Formula; Space group; Case; Method; Formation energy with respect to competing phases (LDA) [meV per atom]
HfZr2Se4; Pnnm; compare: mixture; LDA against the same mixture relaxed again; 37
N4NiTh4; I4/mmm, no. 139; compare: mixture; LDA against the same mixture relaxed again; 6
Hf2Tc2W3Zn; P4/mmm, no. 123; compare: mixture; LDA against the same mixture relaxed again; 81